{"formula": "Na3Ca3InP4 (sodium calcium indium phosphide)", "sg": "P63mc, no. 186", "case": "neutral phosphorus vacancy defect (VP) (4-fold site), calculated in a cell of 44 atoms", "xc": "r2SCAN", "average displacement of first-nearest-neighbor atoms away from the defect site [Å]": -0.108, "maximum atomic displacement in the host lattice [Å]": 0.695}
{"formula": "Ba2Bi2Se5 (barium bismuth selenide)", "sg": "P-3m1, no. 164", "case": "neutral selenium vacancy defect (VSe) (next to 3 Bi), calculated in a cell of 36 atoms", "xc": "r2SCAN+D3(BJ)", "average displacement of first-nearest-neighbor atoms away from the defect site [Å]": -0.117, "maximum atomic displacement in the host lattice [Å]": 0.458}
{"formula": "MnPt12In3 intermetallic", "sg": "P4/mmm, no. 123", "case": "neutral indium vacancy defect (VIn) (site 1 of 2), calculated in a cell of 32 atoms", "xc": "PBEsol", "average displacement of first-nearest-neighbor atoms away from the defect site [Å]": -0.061, "maximum atomic displacement in the host lattice [Å]": 0.103}
{"formula": "TaN", "sg": "I41md", "case": "neutral Ta vacancy, 36-atom cell", "xc": "r2SCAN", "average displacement of first-nearest-neighbor atoms away from the defect site [Å]": 0.100, "maximum atomic displacement in the host lattice [Å]": 0.109}